Simulation summary

r2SCAN+rVV10 run on bare In0.5Ga0.5As (110) substrate, O atom (bonded to O, and to As of the surface) of intact adsorbed O3, coverage 0.69 per nm² (remark: the alloy is an ordered stand-in; at best metastable, as a reacted form is lower) finished: oxygen–oxygen bond length = 1.44 Å, length of the O-As bond to the substrate = 1.85 Å, perpendicular height above the outermost heavy atom of the adsorbate-free substrate = 0.9 Å